Calculated properties

RPBE//r2SCAN+rVV10 predicts that the reaction C3H9Si* → CH3* + C2H6Si* at a full inhibitor layer of (dimethylamino)trimethylsilane (bound by SiMe3(NMe2) → SiC3H9* + C2H6N*; 1.1 per nm²) on (0001) face of ruthenium with atomic oxygen adsorbed in one of every four hcp hollows (2×2 periodicity) (1.76 nm² periodic slab model) (remark: r2SCAN+rVV10 missed its lab check on layers' densities and losses; the products may lie far above their lowest places) has a reaction energy (to the adsorbed products) of 1.31 eV.
optB88-vdW//r2SCAN+rVV10 gives the reaction RuCpEt(CO)2 → Ru(C5H5)(CO)2* + Et* (RuCpEt(CO)2 = dicarbonyl(cyclopentadienyl)(ethyl)ruthenium) at a full inhibitor layer of bis(dimethylamino)dimethylsilane (bound by SiMe2(NMe2)2 → SiC4H12N* + C2H6N*; 1.1 per nm²), less one molecule per cell, on pristine (100) surface of TiN (1.78 nm² periodic slab model) (remark: not checked against measurements) a reaction energy (from the separated reactants to the adsorbed products) of -1.87 eV.
rev-vdW-DF2//r2SCAN+rVV10 predicts that the reaction MoCl5 → MoCl4* + Cl* at a full inhibitor layer of pinacolborane (bound by HBpin → BC6H12O2* + ½ H2; 2.6 per nm²), less one molecule per cell, on bare Mo(110) (1.54 nm² cell) (remark: not checked against measurements; other bonds change too) has a reaction energy (from the separated reactants to the adsorbed products) of -7.34 eV.
r2SCAN+rVV10 gives the reaction F* + Hf(NMe2)4 → NMe2* + HfF(NMe2)3 (Hf(NMe2)4 = tetrakis(dimethylamido)hafnium) on amorphous HfO2 bearing 6.7 fluorine atoms per square nanometer (1.19 nm² periodic slab model) (remark: not checked against measurements; one patch of a glass that a learned potential made; the slab has a lower form) a reaction energy (from the separated reactants to the adsorbed products) of -2.52 eV, a reaction energy (from the separated reactants to the separated products) of -0.24 eV and a desorption energy of the gaseous product of 2.27 eV.
rev-vdW-DF2//r2SCAN+rVV10 gives the reaction Ta(NtBu)(NMe2)3 → Ta(NtBu)(NMe2)2* + NMe2* (Ta(NtBu)(NMe2)3 = (tert-butylimido)tris(dimethylamido)tantalum) at a full inhibitor layer of butanethiol (bound by BuSH → C4H9S* + ½ H2; 6.1 per nm²) on clean (111) facet of Cu (1.48 nm² periodic slab model) (remark: not checked against measurements; a product has no bond to the surface, and might desorb; a surface atom is drawn up, over an unknown barrier; includes a rearrangement of the surface) a reaction energy (from the separated reactants to the adsorbed products) of 1.28 eV.
rev-vdW-DF2//r2SCAN+rVV10 gives the reaction Si(nPr)(OMe)3 → Si(nPr)(OMe)2* + OMe* (Si(nPr)(OMe)3 = trimethoxy(propyl)silane) on clean (0001) facet of Co (1.47 nm² periodic slab model) (remark: not checked against measurements) a reaction energy (from the separated reactants to the adsorbed products, with the surface annealed) of -1.19 eV.
ωB97M-V//r2SCAN+rVV10 gives the reaction Ru(EtCp)* + H2 → RuH(EtCp)* + H* (with that H on an atom that held the fragment) on hydroxylated monoclinic ZrO2(-111), with 4.5 bridging OH per nm², carrying the product of O-H* + Ru(EtCp)(NC4H4) → O-Ru(EtCp)* + pyrrole (1.33 nm² periodic slab model) (remark: not checked against measurements; the precursor's own reaction is doubtful) a reaction energy (from the separated reactants to the adsorbed products) of -1.13 eV.
optB88-vdW//r2SCAN+rVV10 predicts that the reaction Ge-H* + MoOCl4 → Ge-Cl* + MoHOCl3 on germanium (100) surface, 2×1 dimer reconstruction, with one hydrogen atom on each dimer atom (1.28 nm² periodic slab model) (remark: not checked against measurements) has a reaction energy (from the separated reactants to the adsorbed products) of -0.58 eV, a reaction energy (from the separated reactants to the separated products) of -0.11 eV and a desorption energy of the gaseous product of 0.48 eV.
optB88-vdW//r2SCAN+rVV10 predicts that the reaction Hf(NEtMe)4 → C12H31HfN4* + H* (by C-H scission; Hf(NEtMe)4 = tetrakis(ethylmethylamido)hafnium) on non-crystalline RuO2 skin on Ru(0001) carrying 3.8 OH groups per nm² (native oxide of ruthenium, modelled) (1.57 nm² periodic slab model) (remark: not checked against measurements; its electronic state is in doubt; one patch of a glass that a learned potential made) has a reaction energy (from the separated reactants to the adsorbed products) of -2.67 eV.
r2SCAN+rVV10 predicts that the reaction Si-H* + Ru(tmm)(CO)3 → Si-Ru(CO)3(tmm·H)* (Ru(tmm)(CO)3 = tricarbonyl(trimethylenemethane)ruthenium) on hydrogen-terminated silicon (110) surface with one H atom on each topmost Si (1.25 nm² periodic slab model) (remark: not checked against measurements) has a reaction energy (from the separated reactants to the adsorbed products) of 0.24 eV.
optB88-vdW//r2SCAN+rVV10 predicts that the reaction MoO2Cl2 → MoOCl* + O* + Cl* (in which further bonds part too) on bare WC(0001), ending in W (0.88 nm² cell) (remark: not checked against measurements; other bonds change too) has a reaction energy (from the separated reactants to the adsorbed products, with the surface annealed) of -5.62 eV.
r2SCAN+rVV10 gives the reaction Mo(PhEt)2 → C16H19Mo* + H* (by C-H scission; Mo(PhEt)2 = bis(ethylbenzene)molybdenum) on wurtzite CoO(0001) with 5.7 bridging OH per nm² (a model of cobalt's native oxide) (1.40 nm² cell) (remark: not checked against measurements) a reaction energy (from the separated reactants to the adsorbed products) of 0.54 eV.
r2SCAN+rVV10 predicts that the reaction O-H* + Ru(EtCp)2 → O-Ru(EtCp)* + EtCpH (Ru(EtCp)2 = bis(ethylcyclopentadienyl)ruthenium) at a full inhibitor layer of pyridine (bound by pyridine → C5H4N* + H*; 2.0 per nm²), less one molecule per cell, on native oxide of molybdenum, modeled as amorphous MoO3 with 4.1 OH per nm² (1.46 nm² periodic slab model) (remark: not checked against measurements; a structure isn't fully relaxed; one patch of a glass that a learned potential made) has a reaction energy (from the separated reactants to the adsorbed products) of -0.09 eV.
r2SCAN+rVV10 gives the reaction Mo(MeCp)(CO)2(NO) → Mo(MeCp)(CO)2(NO)* (between the inhibitors; Mo(MeCp)(CO)2(NO) = dicarbonyl(methylcyclopentadienyl)(nitrosyl)molybdenum) at a full inhibitor layer of butanethiol (bound by BuSH → C4H9S* + ½ H2; 6.1 per nm²), less one molecule per cell, on clean (110) facet of W (1.48 nm² periodic slab model) (remark: not checked against measurements; the reference layer relaxed to a lower form) a reaction energy (from the separated reactants to the adsorbed products) of -2.41 eV.
r2SCAN+rVV10 predicts that the reaction Hf(NMe2)4 → Hf(NMe2)3* + NMe2* (Hf(NMe2)4 = tetrakis(dimethylamido)hafnium) at a full inhibitor layer of (dimethylamino)trimethylsilane (bound by SiMe3(NMe2) → SiC5H14N* + ½ H2; 1.9 per nm²) on bare cubic TaN(100), distorted (1.54 nm² periodic slab model) (remark: not checked against measurements; its electronic state is in doubt; the ideal slab's distortion is peculiar to this cell) has a reaction energy (from the separated reactants to the adsorbed products) of -0.76 eV.
optB88-vdW//r2SCAN+rVV10 gives the reaction O-H* + Ru(tmm)(CO)3 → O-Ru(CO)3(tmm·H)* (Ru(tmm)(CO)3 = tricarbonyl(trimethylenemethane)ruthenium) at a full inhibitor layer of octylphosphonic acid (bound by OctPO3H2 + OH* → PC8H18O3* + H2O; 4.1 per nm²), less one molecule per cell, on amorphous SiO2 with 4.1 OH per nm² (1.45 nm² cell) (remark: not checked against measurements; one patch of a glass that a learned potential made; the reference layer relaxed to a lower form; the slab has a lower form) a reaction energy (from the separated reactants to the adsorbed products) of 0.82 eV.
optB88-vdW//r2SCAN+rVV10 predicts that the reaction Si-H* + Ru(dmbd)(CO)3 → Si-Ru(CO)3(dmbd·H)* (Ru(dmbd)(CO)3 = tricarbonyl(2,3-dimethylbutadiene)ruthenium) on 4H-SiC(0001), with one H on each top Si atom (0.98 nm² cell) (remark: not checked against measurements; on the hexagonally stacked one of this polytype's two terraces) has a reaction energy (from the separated reactants to the adsorbed products) of 1.07 eV.
r2SCAN+rVV10 gives the reaction MoO2Cl2 → MoO2Cl* + Cl* at a full inhibitor layer of (dimethylamino)trimethylsilane (bound by SiMe3(NMe2) → SiC5H14N* + ½ H2; 2.0 per nm²) on bare tetragonal W2N(001) (β-Mo2N structure type) (1.46 nm² periodic slab model) (remark: not checked against measurements; its electronic state is in doubt; the slab has a lower form) a reaction energy (from the separated reactants to the adsorbed products) of -6.10 eV.
optB88-vdW//r2SCAN+rVV10 predicts that the reaction MoOF3* + H2 → MoHOF2* + HF on amorphous Al2O3 with an OH density of 7.2 per nm², holding the product of O-H* + MoOF4 → O-MoOF3* + HF (1.11 nm² periodic slab model) (remark: not checked against measurements; one patch of a glass that a learned potential made; the slab has a lower form) has a reaction energy (from the separated reactants to the adsorbed products) of 1.09 eV, a reaction energy (from the separated reactants to the separated products) of 1.36 eV and a desorption energy of the gaseous product of 0.27 eV.
r2SCAN+rVV10 gives the reaction O-H* + MoCl5 → O-MoCl4* + HCl at a full inhibitor layer of trimethoxy(propyl)silane (bound by Si(nPr)(OMe)3 + H* → SiC5H13O2* + CH4O; 2.0 per nm²), less one molecule per cell, on amorphous WO3 with 4.1 × 10¹⁴ OH/cm² (model of W native oxide) (1.46 nm² periodic slab model) (remark: not checked against measurements; one patch of a glass that a learned potential made) a reaction energy (from the separated reactants to the separated products) of -0.23 eV.
r2SCAN+rVV10 gives the reaction Ru(dmbd)(CO)3 → Ru(dmbd)(CO)2* + CO (Ru(dmbd)(CO)3 = tricarbonyl(2,3-dimethylbutadiene)ruthenium) on β-Si3N4(0001) surface terminated with 6.0 Si-H and 6.0 NH groups per nm² (1.50 nm² periodic slab model) (remark: not checked against measurements) a reaction energy (from the separated reactants to the adsorbed products) of 1.35 eV, a reaction energy (from the separated reactants to the separated products) of 1.51 eV and a desorption energy of the gaseous product of 0.16 eV.
rev-vdW-DF2//r2SCAN+rVV10 gives the reaction Ru(dmbd)(CO)3 → Ru(dmbd)(CO)2* + CO (Ru(dmbd)(CO)3 = tricarbonyl(2,3-dimethylbutadiene)ruthenium) on amorphous Si2N2O with 1.7 NH2, 3.4 OH and 3.4 NH per nm² (1.18 nm² cell) (remark: not checked against measurements; its edge-sharing tetrahedra may be unusually reactive; one patch of a glass that a learned potential made; the slab has a lower form) a reaction energy (from the separated reactants to the adsorbed products) of 0.78 eV, a reaction energy (from the separated reactants to the separated products) of 0.97 eV and a desorption energy of the gaseous product of 0.19 eV.
rev-vdW-DF2//r2SCAN+rVV10 gives the reaction [C4H9S]* + MoO2Cl2 → Cl* + [C4H9S]MoO2Cl at a full inhibitor layer of butanethiol (bound by BuSH + OH* → C4H9S* + H2O; 5.8 per nm²) on hydroxylated hexagonal La2O3(0001), with 10.0 OH per nm² (1.20 nm² cell) (remark: not checked against measurements; in the adsorbed product the ligand only bridges to the surface; other bonds change too; the slab has a lower form; the surface has many forms, and lower ones may exist) a reaction energy (from the separated reactants to the adsorbed products) of 0.90 eV.
ωB97M-V//r2SCAN+rVV10 predicts that the reaction Mo(MeCp)(CO)2(NO) → Mo(CO)2(NO)* + MeCp* (Mo(MeCp)(CO)2(NO) = dicarbonyl(methylcyclopentadienyl)(nitrosyl)molybdenum) on a-Ta2O5 with an OH site density of 4.7 sites/nm² (1.27 nm² periodic slab model) (remark: not checked against measurements; one patch of a glass that a learned potential made; the slab has a lower form) has a reaction energy (from the separated reactants to the adsorbed products, with the surface annealed) of -0.32 eV.